DFT results

crystal & symmetry & case & functional & remark & enthalpy difference with respect to the B1 phase [meV atom⁻¹] \\
\hline
α-GeSe & Pnma & at 2 GPa & N12 & doubtful: it includes the strain energy of another functional's geometry & -32.10 \\